First-principles data

Formula	Method	Remark	Result
InGaO$_3$ (11$\bar{2}$0) deposited on Ge (110)	r2SCAN+rVV10 with HSE06 band edges	-	VBO (InGaO$_3$ relative to Ge) -3.32 eV; CBO (InGaO$_3$ relative to Ge) -0.693 eV
KDyS$_2$ (10$\bar{1}$4) deposited on BaSnO$_3$ (100)	r2SCAN+rVV10 with HSE06 band edges	4f levels left out	VBO (KDyS$_2$ relative to BaSnO$_3$) 1.93 eV; CBO (KDyS$_2$ relative to BaSnO$_3$) 2.50 eV
Ba$_4$As$_2$O (001) deposited on AlGaN$_2$ (010) [wurtzite (10-10)]	r2SCAN+rVV10 with HSE06 band edges	-	VBO (Ba$_4$As$_2$O relative to AlGaN$_2$) 1.63 eV; CBO (Ba$_4$As$_2$O relative to AlGaN$_2$) -1.63 eV
PtS$_2$ (0001) deposited on AgAlSe$_2$ (101)	r2SCAN+rVV10 with HSE06 band edges	-	VBO (PtS$_2$ relative to AgAlSe$_2$) 0.0566 eV; CBO (PtS$_2$ relative to AgAlSe$_2$) -1.06 eV
Ba$_2$NF (10$\bar{1}$4) deposited on SrTiO$_3$ (100)	r2SCAN+rVV10 with HSE06 band edges	-	VBO (Ba$_2$NF relative to SrTiO$_3$) 1.67 eV; CBO (Ba$_2$NF relative to SrTiO$_3$) 0.171 eV
P42/nmc HfO2(100) on F-43m LiAlGe(110)	r2SCAN+rVV10 with HSE06 band edges	-	VBO (HfO$_2$ relative to LiAlGe) -5.10 eV; CBO (HfO$_2$ relative to LiAlGe) 0.875 eV
triclinic HfZrO$_4$ (001) [baddeleyite (001)] deposited on RuIn$_3$ (100)	r2SCAN+rVV10 with HSE06 band edges	-	VBO (HfZrO$_4$ relative to RuIn$_3$) -4.08 eV; CBO (HfZrO$_4$ relative to RuIn$_3$) 0.730 eV
AlInAs$_2$ (100) [zincblende (110)] deposited on SrV$_2$O$_6$ (001)	r2SCAN+rVV10 with HSE06 band edges	-	VBO (AlInAs$_2$ relative to SrV$_2$O$_6$) 3.59 eV; CBO (AlInAs$_2$ relative to SrV$_2$O$_6$) 0.780 eV
Ibam Ba2ZnAs2(010) on Fm-3m Mg2Ge(110)	r2SCAN+rVV10 with HSE06 band edges	-	VBO (Ba$_2$ZnAs$_2$ relative to Mg$_2$Ge) -0.430 eV; CBO (Ba$_2$ZnAs$_2$ relative to Mg$_2$Ge) 0.265 eV
FeP$_2$ (010) deposited on cubic ZrO$_2$ (110)	r2SCAN+rVV10 with HSE06 band edges	-	VBO (FeP$_2$ relative to ZrO$_2$) 2.55 eV; CBO (FeP$_2$ relative to ZrO$_2$) -0.829 eV
Te (10$\bar{1}$0) deposited on Hf$_2$N$_2$S (01$\bar{1}$1)	r2SCAN+rVV10 with HSE06 band edges	-	VBO (Te relative to Hf$_2$N$_2$S) 0.561 eV; CBO (Te relative to Hf$_2$N$_2$S) -0.777 eV
I4/mcm RbN3(100) on I-42d CuGaS2(101)	r2SCAN+rVV10 with HSE06 band edges	-	VBO (RbN$_3$ relative to CuGaS$_2$) -1.65 eV; CBO (RbN$_3$ relative to CuGaS$_2$) 1.72 eV
C2/m SrBi2O4(100) on P42/mnm GeO2(110), fit 2	r2SCAN+rVV10 with HSE06 band edges	-	VBO (SrBi$_2$O$_4$ relative to GeO$_2$) 1.05 eV; CBO (SrBi$_2$O$_4$ relative to GeO$_2$) 0.832 eV
R-3m RbNdSe2(10-14) on Fd-3m Ge(100)	r2SCAN+rVV10 with HSE06 band edges	4f levels left out	VBO (RbNdSe$_2$ relative to Ge) -1.69 eV; CBO (RbNdSe$_2$ relative to Ge) 0.151 eV
InSe (0001) (P6$_3$/mmc) deposited on SnF$_4$ (001)	r2SCAN+rVV10 with HSE06 band edges	-	VBO (InSe relative to SnF$_4$) 5.61 eV; CBO (InSe relative to SnF$_4$) 1.18 eV
TiO$_2$ (101) (I4$_1$/amd) deposited on MoO$_3$ (100), lattice match 2	r2SCAN+rVV10 with HSE06 band edges	-	VBO (TiO$_2$ relative to MoO$_3$) 1.66 eV; CBO (TiO$_2$ relative to MoO$_3$) 2.05 eV